Calculated properties

We ran DD-PBE0 on HSE06 geometries on the C–Ge complex (C_{O}–Ge_{Al}) in alpha-aluminum oxide in #167 (net charge +1, spin quantum number 1, approx. C1 local symmetry) (remark: such values missed their lab check; not corrected for spin contamination) and found that its axial ZFS D_SS from the spin-spin interaction alone is 22224 MHz and its magnitude of the spin-spin contribution to the fine-structure parameter E is 215 MHz.